DFT results

According to GGA-PBEsol, Zn$_3$Cd$_3$S$_2$Te$_2$Se$_2$ (No. 6) has an effective mass of electrons of 0.07 mₑ.
According to GGA-PBEsol, Sr$_2$Ba$_2$Se$_3$Te (No. 139) has an effective mass of electrons of 0.36 mₑ.